First-principles data

crystal & space group & system & theory & remark & result \\
\hline
tetragonal TaNbC$_2$ & #123 & neutral C vacancy (VC) (next to 2 Nb and 4 Ta), 32-atom cell & DFT (LDA) & - & density of states within about 0.4 eV of the Fermi level 0.352 states/eV per atom \\
rhombohedral HgZnSSe & #160 & neutral Hg vacancy (VHg), 28-atom cell, from the pure elements & MS2 & doubtful: it includes the strain energy of another functional's geometry & defect formation energy 1.18 eV \\
tetragonal Ga$_2$InAsSb$_2$ (100) & #119 & 8.3 Å film & DFT-PBEsol & - & work function 4.43 eV \\
tetragonal TiNF & #109 & In atom occupying a Ti lattice site (InTi), 1 in 10 & DFT-PBEsol & - & lattice constant a 3.893 Å; lattice constant c 9.981 Å; mean distance from the doped site to its 5 nearest neighbours 2.128 Å; change in volume per atom 2.809 % \\
Ba2SnPbO6 & - & (100) film, about 9 Å thick & DFT-r2SCAN & - & electron affinity 5.24 eV \\
hafnon (HfSiO$_4$) & - & N atom occupying an O lattice site (NO), 1 in 24 & DFT-r2SCAN & doubtful: it includes the strain energy of another functional's geometry & substitution energy 5.33 eV \\
monoclinic In$_3$GaAs$_2$Sb$_2$ (010) & #8 & 11.0 Å film & DFT-HSE06 & - & theoretical smallest direct gap 1.095 eV \\
InGaAlP3 & P3m1 & (11-20) surface, 4.0 Å film & RPBE+D3 & - & ionization potential 5.67 eV \\
trigonal WMoSe$_2$Te$_2$ & #156 & neutral Mo vacancy (VMo) (next to 6 Se), 36-atom cell & DFT-PBEsol & - & theoretical gap between filled and empty levels 0.000 eV \\
trigonal GaAlAs$_2$ & #156 & - & DFT-PBEsol & - & lattice constant a 3.999 Å; lattice constant c 19.77 Å \\
Pt$_2$GeSi & - & (100)-oriented film, about 7 Å thick (on the ordered crystal's own axes), with Ta for the outermost Ge & DFT-PBEsol & - & work function 4.46 eV \\
tetragonal SrCu$_2$Ge$_2$ & #139 & - & DFT-PBE & - & density of states within about 0.2 eV of the Fermi level 0.312 states/eV per atom \\